Computed values

r²SCAN run on monoclinic H2MnPCO6 [C2/m, monoclinic], As replacing P, site fraction 1/4 finished: computed widest gap near the Fermi level = 2.340 eV, computed gap between filled and empty levels = 2.340 eV
N12-SX run on orthorhombic KLi2As [Pmmn, orthorhombic] finished: computed widest gap near the Fermi level = 1.341 eV, computed gap between filled and empty levels = 1.341 eV